Calculated properties

G0W0@ωB97X-D3(BJ)//ωB97X-D3(BJ) gives gaseous MgCl(NiPr2) (name: chloro(diisopropylamido)magnesium) (remark: not checked against measurements) a binding energy of occupied level 20, counted from the highest, with levels of like energy grouped of 27.2 eV.